When a Zn atom (bonded to 4 O at 1.88 to 2.10 Å) in InGaZnO<sub>4</sub> quenched into the amorphous state at 3 K ps⁻¹ (defect-free, quenched sample 4) is calculated with HSE06 on r²SCAN geometries (remark: such values missed their lab check; a learned potential made the glass), the electric quadrupole interaction constant C_Q(⁶⁷Zn) is 35.5 MHz.